Simulation summary

Task: estimate the r2SCAN+rVV10 result for Cs2PdBr3F [#38].
Answer: electron effective mass 1.00 m_e

Q: What does r2SCAN+U give for AcMn3Ga4O12 [#204]?
A: The electron effective mass is 7.20 m_e.

Task: estimate the r2SCAN+rVV10 result for C23H16O [#2].
Answer: electron effective mass 26.00 m_e

Task: estimate the r2SCAN+U result for NiCr5O9 [#147].
Answer: electron effective mass 3.70 m_e

Task: estimate the r2SCAN meta-GGA result for Ca3P4O13 [#15].
Answer: electron effective mass 0.53 m_e

Q: What does r2SCAN+U+rVV10 give for Na2VBr2Cl2 [#65]?
A: The electron effective mass is 3.80 m_e.

Q: What does r2SCAN meta-GGA give for ordered Ba0.5Sr0.5Al2O4 [#162]?
A: The electron effective mass is 0.42 m_e.

Task: estimate the r2SCAN meta-GGA result for LaAuOSe [#100].
Answer: electron effective mass 0.38 m_e

Q: What does r2SCAN meta-GGA give for BaAu2F8 [#82]?
A: The electron effective mass is 14.00 m_e.

Task: estimate the r2SCAN+rVV10 result for ZrGeTe3 [#62].
Answer: electron effective mass 0.45 m_e

Task: estimate the r2SCAN meta-GGA result for K2Be2SnF8 [#166].
Answer: electron effective mass 1.50 m_e

Task: estimate the r2SCAN meta-GGA result for silver gallium germanium sulfide (AgGaGeS4) [#1].
Answer: electron effective mass 0.51 m_e

Q: What does r2SCAN+rVV10 give for CdPuCl6 [#12]?
A: The electron effective mass is 11.00 m_e.

Q: What does r2SCAN meta-GGA give for Rb6MgF8 [#225]?
A: The electron effective mass is 0.67 m_e.

Task: estimate the r2SCAN+U+rVV10 result for V2O2(OH)3 [#8].
Answer: electron effective mass 7.50 m_e

Q: What does r2SCAN+rVV10 give for C24H32Lu2O22 [P-1]?
A: The electron effective mass is 28.00 m_e.

Task: estimate the r2SCAN+rVV10 result for C2H5FeN2O2S [#14].
Answer: electron effective mass 29.00 m_e

Task: estimate the r2SCAN+U result for ZrV2O6 [#8].
Answer: electron effective mass 4.10 m_e

Task: estimate the r2SCAN+rVV10 result for RbNdTeSe [#160].
Answer: electron effective mass 0.52 m_e

Task: estimate the r2SCAN+U+rVV10 result for Cs2MnSnCl6 [#225].
Answer: electron effective mass 0.56 m_e

Task: estimate the r2SCAN+rVV10 result for NdSBr [#14].
Answer: electron effective mass 1.00 m_e

Q: What does r2SCAN meta-GGA give for ZrSnO4 [#119]?
A: The electron effective mass is 0.51 m_e.

Task: estimate the r2SCAN meta-GGA result for Ba2WN3 [#2].
Answer: electron effective mass 0.71 m_e

Task: estimate the r2SCAN+rVV10 result for C8H6F8N4O8 [#14].
Answer: electron effective mass 7.10 m_e

Q: What does r2SCAN+rVV10 give for C16H14N4NiO6S4 [P-1]?
A: The electron effective mass is 3.30 m_e.

Task: estimate the r2SCAN+U result for Ba4CaMn2MoO12 [#160].
Answer: electron effective mass 8.30 m_e

Task: estimate the r2SCAN+rVV10 result for LiTl2CuS2 [#72].
Answer: electron effective mass 0.32 m_e

Q: What does r2SCAN meta-GGA give for Sr2BiAlO6 [P21/c]?
A: The electron effective mass is 0.52 m_e.

Task: estimate the r2SCAN+rVV10 result for SrYAuSe3 [Cmcm].
Answer: electron effective mass 0.50 m_e

Task: estimate the r2SCAN meta-GGA result for NaLu(SeO4)2 [#12].
Answer: electron effective mass 0.58 m_e

Q: What does r2SCAN+rVV10 give for C24H20Cl2CuN4O4 [#2]?
A: The electron effective mass is 17.00 m_e.

Q: What does r2SCAN+rVV10 give for C12H21F2NO3S [#4]?
A: The electron effective mass is 20.00 m_e.